First-principles data

rev-vdW-DF2 run on C6H6 on Ru(10-15), slab area 1.69 × 10⁻¹⁴ cm² per cell (remark: not checked against measurements; at best metastable in rev-vdW-DF2; a forced packing, past saturation) finished: mean energy of adsorption per adsorbed species at 3.5 nm⁻² (more negative = stronger binding, zero = unbound) = -1.20 eV